* Ge(111) with a monolayer of H (one on each outermost Ge atom), etch step (*Ge)Si(OH)3 + HF(g) → *GeH + SiF(OH)3(g) (HF breaking the last Si-Ge back bond), 1.25 nm² surface cell: RPBE//r²SCAN+rVV10 (remark: not checked against measurements) pre-reaction adsorption energy (negative = favorable) -0.25 eV, ΔE_rxn with reactants and products at infinite separation -1.34 eV, relative energy of the adsorbed product state (separated reactants = 0) -1.14 eV, desorption energy E_des of the volatile product -0.20 eV
* α-quartz SiO2(0001) with 9.7 geminal silanols per nm², reaction O-H* + WF6 → O-WF5* + HF (first ligand exchange), 1.44 nm² supercell: transition-state theory on r²SCAN+rVV10 (remark: this method missed its lab check on barriers; a lower path may exist) base-10 logarithm of the forward reaction rate (s⁻¹ per vacant site) for the gaseous reactant at 1 Torr and 100 °C -5.5, base-10 logarithm of the forward reaction rate (s⁻¹ per vacant site) for the gaseous reactant at 1 Torr and 200 °C -4.3, base-10 logarithm of the forward reaction rate (s⁻¹ per vacant site) for the gaseous reactant at 1 Torr and 300 °C -3.5, base-10 logarithm of the forward reaction rate (s⁻¹ per vacant site) for the gaseous reactant at 1 Torr and 400 °C -2.9, log_10 k(100 °C) for barrier crossing by the adsorbed reactant (k in s⁻¹) 1.3, log_10 k(200 °C) for barrier crossing by the adsorbed reactant (k in s⁻¹) 3.3